## Na2Cr2O7·2H2O (space group P21)
r2SCAN results
electron effective mass along [010]: 33 m_e
electron effective mass along [100]: 33 m_e

## Sr7SiN6 (space group Pbcn)
r2SCAN results
electron effective mass along c: 0.35 m_e
electron effective mass along [010]: 0.37 m_e
electron effective mass along [100]: 0.42 m_e

## CaAgP (calcium silver phosphide) (space group #11)
r2SCAN results
electron effective mass along [010]: 0.090 m_e
conduction-band effective mass at 14° from the c axis: 0.16 m_e
me* (14° from a*): 0.19 m_e

## BaCd₂AsP (space group #156)
r²SCAN+rVV10 results
effective mass of conduction electrons within the a–b plane: 0.12 m_e
electron effective mass along c: 2.5 m_e

## Ba₅Ga₂Se₈ (barium gallium selenide) (space group #64)
r²SCAN+rVV10 results
electron effective mass along [100]: 0.54 m_e
electron effective mass along c: 0.62 m_e
electron effective mass along [010]: 0.63 m_e

## Rb₂CaP₂O₆ (space group #166)
r2SCAN results
effective mass of conduction electrons within the a–b plane: 0.55 m_e
electron effective mass along c: 0.59 m_e

## ZnSn₂F₆ (zinc tin fluoride) (space group #12)
r²SCAN+rVV10 results
me* (12° from a*): 0.52 m_e
electron effective mass along [010]: 0.71 m_e
conduction-band effective mass at 12° from the c axis: 2.5 m_e

## RbCa₂GaO₄ (rubidium calcium gallium oxide) (space group #63)
r2SCAN results
electron effective mass along [100]: 0.37 m_e
electron effective mass along c: 0.45 m_e
electron effective mass along [010]: 0.54 m_e

## Ba₂SbI (space group #166)
r²SCAN+rVV10 results
effective mass of conduction electrons within the a–b plane: 0.41 m_e
electron effective mass along c: 0.40 m_e

## Ba₂GeS₄ (space group #40)
r²SCAN+rVV10 results
electron effective mass along c: 0.50 m_e
electron effective mass along [100]: 0.68 m_e
electron effective mass along [010]: 0.90 m_e

## Cs₃GdV₂O₈ (cesium gadolinium vanadium oxide) (space group #164)
r2SCAN results
effective mass of conduction electrons within the a–b plane: 1.1 m_e
electron effective mass along c: 2.6 m_e

## Sr₄SbSe₂Cl (space group #139)
r²SCAN+rVV10 results
effective mass of conduction electrons within the a–b plane: 0.38 m_e
electron effective mass along c: 0.42 m_e

## K₂InVCl₆ (potassium indium vanadium chloride) (space group #2)
r²SCAN+U+rVV10 results
electron effective mass along [100]: 1.3 m_e

## Rb₂LiAlP₂ (rubidium lithium aluminum phosphide) (space group #72)
r²SCAN+rVV10 results
electron effective mass along c: 0.39 m_e
electron effective mass along [010]: 0.61 m_e
electron effective mass along [100]: 0.65 m_e

## ordered SrSn₀.₅Ge₀.₅Se₂ (space group #10)
r²SCAN+rVV10 results
electron effective mass along [010]: 0.20 m_e
electron effective mass along [100]: 0.21 m_e
conduction-band effective mass normal to the (001) plane: 0.95 m_e

## C₂H₄O₆P₂Sn₂ (space group #14)
r²SCAN+rVV10 results
effective electron mass at 14° to the [101̄] direction: 0.86 m_e
effective electron mass at 5° to the [101] direction: 1.6 m_e
electron effective mass along [010]: 3.3 m_e

## NaLiReCl₆ (sodium lithium rhenium chloride) (space group #163)
r2SCAN results
effective mass of conduction electrons within the a–b plane: 8.7 m_e
electron effective mass along c: 27 m_e

## C16H12BrN3S (space group P-1)
r²SCAN+rVV10 results
electron effective mass in a direction tilted 9 degrees from the perpendicular to the ab plane: 1.4 m_e
effective electron mass at 14° to the [110] direction: 8.0 m_e
electron effective mass at 21° from the a axis: 20 m_e

## RbAg₂IrCl₆ (rubidium silver iridium chloride) (space group #148)
r²SCAN+rVV10 results
effective mass of conduction electrons within the a–b plane: 6.5 m_e
electron effective mass along c: 6.1 m_e

## Na₅CuO₄ (sodium copper oxide) (space group #129)
r2SCAN results
effective mass of conduction electrons within the a–b plane: 0.66 m_e
electron effective mass along c: 2.3 m_e

## C₁₁H₄O₃S₂ (space group #4)
r²SCAN+rVV10 results
electron effective mass along [010]: 1.6 m_e
conduction-band effective mass at 11° from the c axis: 2.6 m_e
me* (11° from a*): 4.8 m_e

## SrPTe₃ (space group #14)
r²SCAN+rVV10 results
me* (23° from a*): 0.59 m_e
electron effective mass along [010]: 0.60 m_e
effective electron mass at 3° to the [101̄] direction: 1.4 m_e

## CaAg₄Cl₆ (calcium silver chloride) (space group #8)
r²SCAN+rVV10 results
electron effective mass along [100]: 0.32 m_e
electron effective mass along [010]: 0.38 m_e
conduction-band effective mass normal to the (001) plane: 0.42 m_e

## TlGeVBr₆ (space group #149)
r²SCAN+U+rVV10 results
effective mass of conduction electrons within the a–b plane: 2.8 m_e
electron effective mass along c: 4.2 m_e